Within r²SCAN, Ho2C2Se (space group C2/c) is found to have a formation enthalpy of -1.12 eV atom⁻¹.
CsYCdSe3 (cesium yttrium cadmium selenide) (space group Cmcm) was studied in r2SCAN+rVV10, where its B0 equals 27 GPa.
Within r²SCAN, TiTa2B2 (titanium tantalum boride) (space group P4/mbm) is found to have a G of 178 GPa and an elastic modulus (E) of 430 GPa.
AgRu(SO4)2 (space group C2/m) was studied in HSE, where its theoretical direct band gap equals 2.39 eV and its theoretical band-gap energy (incl. SOC) equals 2.38 eV.